{"compound": "α-cristobalite SiO2(101) surface with 4.9 single silanol groups per nm²", "system": "band of the symmetric Si-C stretch of CH3 bonded to Si (mixed with the symmetric Si-O stretch of O bonded to two Si; one mode per cell) at the reacting site before the step O-SiMe3* + SiH(NMe2)3 → O-SiH(NMe2)2* + SiMe3(NMe2) (earlier: SiMe3(NMe2) binds at O-H and loses NMe2 as HNMe2), lateral cell size 1.6 nm²", "method": "r2SCAN+rVV10", "remark": "not checked against measurements; less sure, as it couples to atoms that were held", "infrared intensity per cell for polarization perpendicular to the surface [km/mol]": 6.4}